formula  space group  system  functional  remark  result
NbN  P-6m2  C migration by the interstitial mechanism, at rest C takes a site of N and pushes that atom out  RPBE on rescaled r2SCAN geometries  not checked against measurements  E_m in the (001) plane (w/o ZPE) 2.09 eV; diffusion barrier in the (001) plane with r2SCAN zero-point correction 2.03 eV
a shorted capacitor of polar (Pca21) ZrO2 (001) between Re(0001) electrodes  -  8 cation planes thick, hcp Re strained to fit the film, abrupt single-domain model, polarization counted from cubic fluorite  PBEsol in Quantum ESPRESSO on r2SCAN+rVV10 geometries  not checked against measurements; the electrode is strained by up to 6.0%  out-of-plane electric field in the film (negative when opposite to the polarization) 4.7 MV/cm
copper oxide (Cu2O)  Pn-3m, cubic  Cl–Zn complex (Cl(O)–Zn(Cu)), ground-state structure at each charge state q  HSE06  not checked against measurements  relaxation volume in charge state +1 with the Fermi level at the valence band maximum 21.5 Å³; relaxation volume in charge state +1 with the Fermi level at the conduction band minimum 25.3 Å³
single Au adatom at an A step (with a square microfacet) of Rh(111)  -  -  r2SCAN+rVV10  this method missed its lab check on metal adatoms; the slab's magnetism may be an artefact  E_ads at the step foot (vs. free atom, negative = bound) -4.244 eV